First-principles data

Task: estimate the r²SCAN+rVV10 result for a freestanding (001)-oriented ZrO$_2$ thin film 6 cation layers thick, cut from the ferroelectric orthorhombic Pca2_1 phase (c as the polar axis, biaxial strain of +1.5%, OH⁻/H⁺ adsorbed on the positive/negative polar surfaces, 1 each per 27 Å²) (remark: the same calculation in HSE06 missed its lab check; sensitive to the arrangement of H; the k-mesh can miss a band edge).
Answer: bulk-referenced ionization potential of the positively polarized surface 6.81 eV and IE from the bulk valence band edge (P⁻ face) 6.60 eV

Q: What does one-shot HSE06 on r²SCAN+rVV10 orbitals and geometries give for a free-standing (010) film of 6 cation layers cut from polar orthorhombic (Pca21) HfO2 (polar axis c, with 1 HF taken up on each face per 26 Å² cell) (remark: this method missed its lab check; sensitive to the arrangement of H; the k-mesh can miss a band edge)?
A: The IE from the bulk valence band edge (two-face mean) is 9.05 eV.

Task: estimate the HSE06 on r²SCAN+rVV10 geometries result for a freestanding (110)-oriented tetragonal Hf$_{0.5}$Zr$_{0.5}$O$_2$ (P42/nmc) thin film with a thickness of 6 cation layers (orientation given in the axes of a 3.6 × 3.6 × 5.2 Å cell, Hf planes alternating with Zr planes, 2 H$_2$O per surface, in-plane cell area 26 Å²) (remark: this method missed its lab check; it may have no barrier to the lower form; sensitive to the arrangement of H; only metastable; the k-mesh can miss a band edge).
Answer: IE from the bulk valence band edge (two-face mean) 6.74 eV

Q: What does r²SCAN+rVV10 give for a freestanding anatase (I41/amd) TiO$_2$ (112) slab with 10 cation layers (pristine surface) (remark: not checked against measurements; the k-mesh can miss a band edge)?
A: The ionization energy averaged over both surfaces is 8.16 eV, the mean electron affinity of the two faces is 5.56 eV and the computed VBM–CBM gap (counting any surface states) is 2.59 eV.

Q: What does one-shot HSE06 on r²SCAN+rVV10 orbitals and geometries give for a free-standing (01-12) film of 8 cation layers cut from α (corundum, R-3c) Ga2O3 (indexed on a 5.0 × 5.0 × 13.4 Å cell, with 3 H2O taken up on each face per 27 Å² cell) (remark: not checked against measurements; some molecules are loosely bound and turn easily; sensitive to the arrangement of H; the k-mesh can miss a band edge)?
A: The ionization energy averaged over both surfaces is 8.79 eV, the mean electron affinity of the two faces is 4.16 eV and the computed VBM–CBM gap (counting any surface states) is 4.64 eV.

Task: estimate the one-shot HSE06 on r²SCAN+rVV10 orbitals and geometries result for a free-standing (110) film of 3 cation layers cut from cubic (fluorite, Fm-3m) CeO2 (bare) (remark: this method missed its lab check; the k-mesh can miss a band edge).
Answer: IE from the bulk valence band edge (two-face mean) 5.83 eV

Task: estimate the one-shot HSE06 on r²SCAN+rVV10 orbitals and geometries result for a freestanding SnO$_2$ thin film with (100) surfaces and 6 cation layers derived from the orthorhombic α-PbO$_2$-type structure (Pbcn) (2 adsorbed HF per face per 30 Å² surface unit cell, indices based on a 4.7 × 5.7 × 5.2 Å unit cell) (remark: not checked against measurements; sensitive to the arrangement of H; the k-mesh can miss a band edge).
Answer: ionization energy averaged over both surfaces 9.53 eV